Computed values

According to r2SCAN+rVV10, a free-standing (010) slab of polar orthorhombic (Pca21) Hf$_{0.5}$Zr$_{0.5}$O$_2$ with 3 cation layers (polar axis along c, alternating Hf and Zr planes, clean surfaces) (remark: the same calculation in HSE06 missed its lab check; it may have no barrier to the lower form; only metastable; the k-mesh can miss a band edge) has an ionisation energy (from the bulk band edge, face with the higher vacuum level) of 7.90 eV and an ionisation energy (from the bulk band edge, face with the lower vacuum level) of 7.76 eV.

According to r2SCAN+rVV10 with PBEsol's Born charges and ε∞, rock-salt MgO with 4 Be for Mg in 16 formula units (one quasi-random cell, (001) film at +1% biaxial strain, space group P1, pseudocubic axes a ≤ b, single domain at 0 K and fixed strain) (remark: not checked against measurements; r2SCAN+rVV10 misses the rise in permittivity seen in real (Be,Mg)O films) has a permittivity between fields of ±1 MV/cm (normal to the film) of 9.25, a polarization induced by 1 MV/cm (normal to the film, in the stiffer sense) of 0.73 μC/cm² and an energy density stored at 1 MV/cm (normal to the film, in the stiffer sense) of 0.36 J/cm³.

At the r2SCAN+rVV10 level, one Ag atom on free-standing pristine monolayer 1T-HfSe2 (at the transition state for passing through) (remark: the spin state depends on the k-mesh) shows a Hirshfeld moment of Ag of 0.00 μB and a net spin moment of 1 μB.

According to r2SCAN+rVV10, an AbA BcB-stacked WSe$_2$ bilayer at 0° twist (P = 0.5 GPa along the layer normal, ABC notation starting at the bottom, uppercase for anion sites) (remark: not checked against measurements) has an interlayer spacing between the facing atomic planes of 3.216 Å, an electrostatic potential step (vacuum above minus below) of -54.5 mV, an interlayer shear mode of rigid layers of 15.1 cm-1, an interlayer breathing mode of rigid layers of 27.0 cm-1, a splitting of the top two valence bands at K of 62 meV and a mean electrostatic potential at the upper layer's atoms minus the lower's of -52.8 mV.

According to ωB97M-V//PBE0-D3(BJ), gaseous Sn(dmp)2 (dmp: 3-dimethylaminopropyl) has a ground-state spin multiplicity of 1.

At the r2SCAN + transition-state theory with a kT/h prefactor level, O vacancy near the amorphous SiO$_2$/amorphous InGaZnO$_4$ interface (model 2) (0.5 Å into the amorphous InGaZnO4 from interface 1, total charge +2, reaction: H in the O vacancy + H on a nearby anion → the vacancy + H2) (remark: one path at one site in one model; not checked against measurements) shows a log10 of the zero-point-corrected reverse rate per second (at 125 °C) of 2.1 and a log10 of the zero-point-corrected reverse rate per second (at 400 °C) of 6.7.

According to PBE0-D3(BJ)//ωB97X-D3(BJ), the Sn(OH)₃⁺ + H + 2e⁻ channel in electron ionization of gaseous SnH(OH)₃ (remark: not checked against measurements) has a thermochemical threshold energy at 0 K of 10.96 eV.

At the r2SCAN+rVV10 level, wurtzite Al0.67Sc0.33N with Ga on 25% of the cation sites (stress-free, one quasi-random Al20Sc16Ga12N48 cell) shows a lattice constant a of 3.273 Å and a lattice constant c of 5.078 Å.

According to harmonic transition-state theory on RPBE//rev-vdW-DF2, the reaction Ru(tmm)(CO)3* → Ru(tmm)(CO)2* + CO* on Ru(10-15) (tmm: trimethylenemethane) (remark: an earlier saddle may be higher; it probably has a faster way to split; the saddle is mainly another motion than the bond's breaking) has a log10 of the forward rate constant in s⁻¹ (200 °C) of 10.2, a log10 of the forward rate constant in s⁻¹ (300 °C) of 10.6, a log10 of the forward rate constant in s⁻¹ (400 °C) of 10.9, a log10 of the backward rate constant in s⁻¹ (300 °C, per site at unit coverages) of 4.2 and a log10 of the reaction probability per collision from the gas (300 °C) of 0.0.

At the PBEsol on r2SCAN geometries level, the intrinsic I$_2$ fault on the (0001) plane in indium nitride (P6$_3$mc, No. 186) shows a step in an electron's potential energy across the fault (going towards the cation face) of -0.165 eV.

At the RPBE ΔSCF on r2SCAN+rVV10 geometries level, a C atom (in C3H7Cl2Si; bonded to 2 H and 2 C) of reacted Si(nPr)Cl3 (split into C3H7Cl2Si (on O) and Cl (on Mo)) on Mo(110), with half a layer of O in threefold hollows (2×1) (coverage 0.89 per nm²) (remark: its lab check passed, but had no case like this; other products may be lower) shows a core-level C 1s binding energy (from the Fermi level, calibrated to one measured line) of 284.68 eV.

According to rev-vdW-DF2, the reaction AlH2(N(CH3)3)* → AlH(N(CH3)3)* + H* on Al/Ir-terminated IrAl(110) has a Al-H distance in the transition state (breaking bond) of 3.03 Å, a magnitude of the transition state's imaginary frequency (rigid slab) of 282 cm-1, a net Bader charge on the adsorbate in the transition state of 1.10 e and a zero-point correction to the forward barrier of -0.06 eV.

At the GGA-PBEsol level, the band of the O-H stretch of hydrogen-bonded OH bonded to two Hf (one mode per cell) at the reacting site before the step OH* + CF3COOH → O2CCF3* + H2O on OH-covered monoclinic HfO$_2$(-111) (2.3 terminal OH nm⁻², 2.3 bridging OH nm⁻²) (cell area 1.3 nm²) (remark: not checked against measurements) shows an infrared intensity (per cell, field normal to the surface) of 47 km/mol.

According to LAK ΔSCF on r2SCAN geometries, an O atom (neighbours In at 2.15 Å (which has 5 O), In at 2.17 Å (5 O), In at 2.25 Å (5 O), In at 2.37 Å (6 O); 3.68 Å from the defect) at an O vacancy holding one H (charge -1; as H on metal; the missing O was bonded to 3 In; nearest metals In at 2.1 Å, In at 2.4 Å, In at 2.5 Å, In at 3.2 Å and In at 3.6 Å) in amorphous In$_2$O$_3$ (remark: not checked against measurements; a learned potential made the glass; it may ionize in a larger cell; metals trap two of the electrons, and in HSE06 such forms are almost never as stable as charge +1; includes a lasting rearrangement of the glass; without the cell's charged background, about 0.2 eV higher per unit of positive charge) has a core-level O 1s binding-energy shift (relative to its element's mean in the defect-free film) of -0.45 eV.

According to r²SCAN, PtCu3 (Pm-3m) (r2SCAN structure) has a mean Fermi velocity of 8.30 ×10⁵ m/s.

According to B2GP-PLYP-D3(BJ)//ωB97X-D3(BJ), dissociative electron attachment to gas-phase RuH$_2$F$_2$ yielding RuH$_2$F⁻ + F (remark: not checked against measurements) has a thermochemical threshold energy at 0 K of 2.69 eV.

At the ωB97M-V/SMD//B3LYP-D4 level, the aqueous cleavage of the Si-Si bond of SiH2(OH)-Si(SiH3)(GeH3)2 (a cluster model of SiGe) by HF2⁻ (3 further explicit waters, etchant at 1 mol/L, associative path) (remark: this method missed its lab check) shows a Gibbs energy of the reactant complex relative to the separated reactants (25 °C) of 19.5 kJ/mol, a Gibbs energy of the first transition state relative to the separated reactants (Si-F forms and 2 H transfers, 25 °C) of 48.2 kJ/mol, a Gibbs energy of the first intermediate relative to the separated reactants (adduct, 25 °C) of 26.5 kJ/mol, a Gibbs energy of the second transition state relative to the separated reactants (Si-Si breaks, 25 °C) of 37.5 kJ/mol, a Gibbs energy of the second intermediate relative to the separated reactants (with the bond broken and a new group on the center, 25 °C) of 17.9 kJ/mol and a Gibbs energy of the third transition state relative to the separated reactants (H transfer, 25 °C) of 36.1 kJ/mol.

According to HSE06 on r2SCAN geometries, amorphous Ga$_2$O$_3$ with one added La atom (E$_F$ at midgap) (remark: not checked against measurements; a learned potential made the glass) has a most stable charge state of 3 e.

At the ωB97M-V//ωB97X-D3(BJ) level, the unimolecular decomposition of the isolated SnH$_3$(NCO) cation to SnH$_3$ + NCO⁺ (remark: not checked against measurements) shows a dissociation energy at 0 K of 5.45 eV.

At the rev-vdW-DF2 level, H$_2$ on W(110) shows a shortest bond from adsorbate H to surface W of 1.89 Å and a H-H bond length within the adsorbate of 0.89 Å.

At the r2SCAN+rVV10 level, the reaction Si-O + H2O → Si-OH + H-O of one molecule with one Si-O bond in a-Na$_2$Si$_2$O$_5$ (one site selected for a low-lying product, d(Si–O) = 1.67 Å, attacked Si with 4 O neighbors, leaving O with 2 Si and 1 Na, ∠ at O = 92° and 150° from this bond) (remark: not checked against measurements; a learned potential made the glass; other bonds change too; the search is unsure in glasses with a metal) shows an energy of the molecule beside the bond before it reacts (relative to the free gas and the empty glass) of -0.22 eV.

According to r²SCAN, bulk GaAs (F-43m) in which 1.56% of the arsenic sites are occupied by silicon (impurity density 3.4×10²⁰ cm⁻³) (neutral dopants in a periodic supercell, undoped r2SCAN lattice parameters) (remark: not checked against measurements) has a change from spin-orbit coupling in the Fermi level's depth in the band (undoped host with as many holes in rigid bands) of 0.086 eV.

At the PBEsol with a finer k-mesh on r2SCAN+rVV10 geometries level, a short-circuited HfN(111)/GaN(0001)/HfN(111) capacitor with a wurtzite film and Hf-terminated electrodes (film with 8 cation planes, rocksalt HfN coherently strained to it, no domain walls) (remark: the same calculation in r2SCAN+rVV10 missed its lab check; an interface reacted; a band edge is near the Fermi level in r2SCAN+rVV10, so carriers may spill into the film; includes any change in the interface's bonding) shows a change in the electron barrier on polarization switching (pointing away from the electrode minus toward it) of 1.14 eV.

According to PBE0-D3(BJ)/SMD//B3LYP-D4, the breaking of the Si-O bond in a cluster model of SiO$_2$, SiF$_3$-OSi(OH)$_3$, on reaction with NH$_3$ in the aqueous phase (microsolvated by 3 extra waters, 1 mol/L etchant, associative route) (remark: this method missed its lab check) has a Gibbs energy of the reactant complex relative to the separated reactants (25 °C) of 7.8 kJ/mol, a Gibbs energy of the first transition state relative to the separated reactants (Si-N forms, 25 °C) of 27.6 kJ/mol, a Gibbs energy of the first intermediate relative to the separated reactants (adduct, 25 °C) of -16.2 kJ/mol, a Gibbs energy of the second transition state relative to the separated reactants (Si-O forms, 25 °C) of 13.5 kJ/mol, a Gibbs energy of the second intermediate relative to the separated reactants (adduct, 25 °C) of -8.4 kJ/mol and a Gibbs energy of the third intermediate relative to the separated reactants (adduct, 25 °C) of 17.9 kJ/mol.